Calculated properties

Compound, Case, Theory, Remark, Result
combined attack of HF and H₃O⁺ on a Si(OSiH₃)₂F-OSiH₃ cluster representing SiO₂ with Si–O bond rupture in aqueous medium, "associative mechanism, 3 additional explicit waters, preformed etchant complex at 1 mol/L", LC-ωPBE-D3(BJ)/SMD//B3LYP-D4, this method missed its lab check; the change with temperature is unreliable, "log10 of the Eyring rate per bond in s⁻¹ (80 °C, 1 mol/L of preassociated etchant) 0.9"
the aqueous cleavage of the Si-C bond of Si(OH)3-CH3 (a cluster model of a low-k organosilicate) by H3PO4, "3 further explicit waters, etchant at 1 mol/L, dissociative path", ωB97M-V/C-PCM//B3LYP-D4, this method missed its lab check; the change with temperature is unreliable, "log10 of the Eyring rate per bond in s⁻¹ (80 °C, 1 mol/L of etchant) -14.4; log10 of the Eyring rate per bond in s⁻¹ (160 °C, 1 mol/L of etchant) -11.3"
aqueous cleavage of the Si-O bond of Si(OH)3-OC2H5 (a cluster model of deposited SiO2) by acid hydrolysis with H3O⁺, "1 M etchant, 3 more waters treated explicitly, associative channel", ωB97M-V/C-PCM//B3LYP-D4, "this method missed its lab check; the change with temperature is unreliable; probably too high, as the hydronium must stay beside the bond", "log10 of the Eyring rate per bond in s⁻¹ (80 °C, 1 mol/L of etchant) 1.2; log10 of the Eyring rate per bond in s⁻¹ (160 °C, 1 mol/L of etchant) 1.3"
Si-Si dimer bond cleavage by aqueous HF₂⁻ at Si(OH)-Si in the H-terminated nine-atom Si(100) cage cluster model of silicon, "1 M etchant, 3 more waters treated explicitly, associative channel", ωB97M-V/C-PCM//B3LYP-D4, this method missed its lab check; the change with temperature is unreliable, "log10 of the Eyring rate per bond in s⁻¹ (80 °C, 1 mol/L of etchant) 3.8"